First-principles data

Within r2SCAN ΔSCF on r2SCAN+rVV10 geometries, a surface N atom (bonded to H and Al, and to Ta of the adsorbate; accepting an H bond from N, donating an H bond to N; level with the adsorbate-free surface's top heavy atom) beside the adsorbed product of the step N-H* + N-Ta(NH2)4* → (N)2Ta(NH2)3* + NH3 (earlier: TaCl5 binds at N-H and loses Cl as HCl, then NH3 replaces the grafted group's Cl with NH2, releasing HCl (four times)) on AlN(10-10), with one NH2 on each top Al and one H on each top N (coverage 1.08 per nm²) (remark: its lab check passed, but had no case like this; one NH2 had gained or lost an atom beforehand, which the equation doesn't show; the product may have lower forms) is found to have a core-level N 1s binding energy (from the vacuum level of the adsorbate-free surface, calibrated to one measured line) of 400.68 eV, a core-level N 1s binding-energy shift (relative to the substrate's own line) of -0.18 eV, an initial-state part of the N 1s shift (relative to the substrate's own line) of -0.35 eV and a final-state (screening) part of the N 1s shift (relative to the substrate's own line) of 0.17 eV. Within PBEsol ΔSCF on r2SCAN+rVV10 geometries, an N atom (in C2H7GaN; bonded to 2 H and Ga; accepting an H bond from O) of the adsorbed product of the step O-GaEt2* + NH3 → O-GaEt(NH2)* + C2H6 (earlier: GaEt3 binds at O-H and loses Et as C2H6) on low-cristobalite SiO2 (101) facet terminated by single silanols at 4.9/nm² (coverage 0.61 × 10¹⁴ cm⁻²) (remark: its lab check passed, but had no case like this; the product may have lower forms) is found to have a core-level N 1s binding energy (from the vacuum level of the adsorbate-free surface, calibrated to one measured line) of 404.42 eV. An N atom (bonded to 2 C and Si, and to Cu of the surface) of intact adsorbed SiH3(NEt2) on clean (111) surface of copper (coverage 1.14 × 10¹⁴ cm⁻²) was studied in r2SCAN ΔSCF on r2SCAN+rVV10 geometries (remark: its lab check passed, but had no case like this), where its core-level N 1s binding energy (from the Fermi level, calibrated to one measured line) equals 398.72 eV. An N atom (bonded to 2 C and Ta, and to Si of the surface; one of 2 alike) of intact adsorbed Ta(NtBu)(NEt2)3 on adsorbate-free β-Si3N4(0001) (coverage 0.67 × 10¹⁴ cm⁻²) was studied in r2SCAN ΔSCF on r2SCAN+rVV10 geometries (remark: its lab check passed, but had no case like this; the surface is metastable, as it has a lower form), where its core-level N 1s binding energy (from the vacuum level of the adsorbate-free surface, calibrated to one measured line) equals 404.82 eV, its core-level N 1s binding-energy shift (relative to the substrate's own line) equals 2.19 eV, its initial-state part of the N 1s shift (relative to the substrate's own line) equals 2.29 eV and its final-state (screening) part of the N 1s shift (relative to the substrate's own line) equals -0.10 eV.